DFT results

| formula | space group | system | method | result |
|---|---|---|---|---|
| (010)-oriented HfZrTiN3 surface | Imm2, no. 44 | film thickness 6.7 Å | GGA-PBE | average nearest-neighbor distance 2.163 Å; film thickness t from the outermost nuclear positions 4.642 Å; minimum nearest-neighbour distance 2.039 Å |
| CsAg3Cl4 | Pm-3m | - | GGA-PBEsol | V/N 25.7 Å^3/atom |
| (010)-oriented ZrTiO4 surface | Pc, no. 7 | film thickness 9.9 Å | GGA-PBEsol | IP 7.58 eV |
| WMoAl10 | P312 | neutral W-on-Al antisite (site 5 of 5), 36-atom cell | vdW-DF-cx | density of states within about 0.4 eV of the Fermi energy 0.263 states/eV per atom |